First-principles data

calcium indate (space group Fd-3m, No. 227) was studied in r2SCAN+U, where its magnetic moment equals 0.00 μB/atom. Within r2SCAN, Al6MoTi (space group P4/mmm, No. 123) is found to have a magnetic moment of 0.00 μB/atom. Within r2SCAN, LiNbO3-type magnesium metagermanate is found to have a magnetic moment of 0.00 μB/atom. Within r2SCAN, Zn3Rh4La2 (space group Cmce, No. 64) is found to have a magnetic moment of 0.00 μB/atom. Within r2SCAN+U, V2SiO5 (space group Fddd, No. 70) is found to have a magnetic moment of 0.00 μB/atom. Within r2SCAN, Zn3ScGaO6 (space group R3m) is found to have a magnetic moment of 0.00 μB/atom. AuPtHf (space group P4/nmm, No. 129) was studied in r2SCAN, where its magnetic moment equals 0.00 μB/atom. Cu2CaSi2 (space group I4/mmm, No. 139) was studied in r2SCAN, where its magnetic moment equals 0.00 μB/atom. Mg2SrO3 (space group Immm, No. 71) was studied in r2SCAN, where its magnetic moment equals 0.00 μB/atom. CdAg2SiSeS3 (space group Pmn21, No. 31) was studied in HSE06+D3, where its magnetic moment equals 0.00 μB/atom. InMgON (space group Pca21, No. 29) was studied in HSE06, where its magnetic moment equals 0.00 μB/atom. Zn2Ca2Sr (space group Cmmm, No. 65) was studied in r2SCAN, where its magnetic moment equals 0.00 μB/atom. NiCu2TeO6 (space group I212121, No. 24) was studied in r2SCAN+U, where its magnetic moment equals 0.10 μB/atom. Within r2SCAN+U, ZnV4P6O24 (space group P-1, No. 2) is found to have a magnetic moment of 0.00 μB/atom. Hf2Ge (space group I4/mcm) was studied in r2SCAN, where its magnetic moment equals 0.00 μB/atom. Within r2SCAN, Nb5NaSe8 (space group C2/m, No. 12) is found to have a magnetic moment of 0.00 μB/atom. InMgHo (space group P-62m, No. 189) was studied in r2SCAN+rVV10 (remark: 4f moments left out), where its magnetic moment equals 0.00 μB/atom. ZnCd2Te3 (space group Cc, No. 9) was studied in HSEsol, where its magnetic moment equals 0.00 μB/atom. Within r2SCAN+rVV10, ZnHg2Te3 (space group Imm2, No. 44) is found to have a magnetic moment of 0.00 μB/atom. CdAg2SiTe4 (space group I-42m, No. 121) was studied in r2SCANh, where its magnetic moment equals 0.00 μB/atom. TiTe4 (space group P4/mcc, No. 124) was studied in r2SCAN+rVV10, where its magnetic moment equals 0.00 μB/atom. Within r2SCAN, Sc2TeO6 (space group P321) is found to have a magnetic moment of 0.00 μB/atom. Within HSE06+D3, chalcopyrite lithium gallium telluride is found to have a magnetic moment of 0.00 μB/atom. Within HSEsol, BaTe3 (space group P-421m) is found to have a magnetic moment of 0.00 μB/atom.